the gas-phase reaction ZrCpF3 → ZrCpF2 + F was studied in a collision-limit estimate on ωB97M-V//PBE0-D3(BJ) (remark: not checked against measurements), where its log10 of an upper bound on the high-pressure rate constant in s⁻¹ (200 °C) equals -50.7, its log10 of an upper bound on the high-pressure rate constant in s⁻¹ (300 °C) equals -38.7 and its log10 of an upper bound on the high-pressure rate constant in s⁻¹ (400 °C) equals -30.3.

Within rev-vdW-DF2, the band of the antisymmetric deformation of SiH3 bonded to Si (2 modes per cell) at the reacting site after the step Si2H6(g) → Si2H5* + H* (at an adatom and the nearest rest atom (bare Si and bare Si)) on clean Si(111)-2×2 with adatoms (1.5 nm² supercell) (remark: not checked against measurements; the product may have lower forms) is found to have an infrared intensity (per cell, field normal to the surface) of 39 km/mol.

Within transition-state theory on RPBE//r2SCAN+rVV10, the reaction Cl* + H* → HCl(g) (recombinative desorption; both atoms leave one Ge atom) with both atoms from the first of two neighbouring top atoms that aren't dimerised (GeH-Cl and GeH-H) on otherwise H-covered Si(001)-2×1, with its top two layers of Ge (surface cell area 2.36 nm²) (remark: r2SCAN+rVV10 missed its lab check on barriers) is found to have a log10 of the rate constant of crossing the barrier in s⁻¹ (400 °C) of 2.8, a log10 of the rate constant of crossing the barrier in s⁻¹ (600 °C) of 5.3, a log10 of the rate constant of crossing the barrier in s⁻¹ (800 °C) of 7.0 and a log10 of the rate constant of crossing the barrier in s⁻¹ (1000 °C) of 8.1.

H loss from adsorbed cyclopentadienyl to give cyclo[CCHCHCHCH]* and H* on Ru(10-15) was studied in r2SCAN+rVV10//rev-vdW-DF2 (remark: not checked against measurements), where its reaction energy (each species adsorbed separately) equals -0.48 eV.